Computed values

We ran DD-PBE0 on HSE06 geometries on Cd on Ga's site next to Sc on Ga's site in wurtzite GaN (space group P63mc) (charge 0, spin 1/2, about Cs symmetry, nucleus: Ga with 4 N at 1.93 to 1.95 Å, 1.95 Å from the atom with the most spin, mean of 2 alike) (remark: the isotropic part lacks core polarization) and found that its isotropic hf interaction constant a of ⁶⁹Ga is -78.4 MHz and its ⁶⁹Ga anisotropic hyperfine parameter b (A∥ = a + 2b) is 1.43 MHz.